## gaseous MoCl3Br⁻, quartet, anion of: bromotrichloromolybdenum
ωB97X-D3(BJ) results
zero-point vibrational energy: 0.106 eV
lowest harmonic vibrational frequency: 43 1/cm
harmonic wavenumber of the highest-frequency mode: 396 1/cm

## gaseous BMe3(NH3), name: amminetrimethylboron
ωB97X-D3(BJ) results
zero-point vibrational energy: 4.223 eV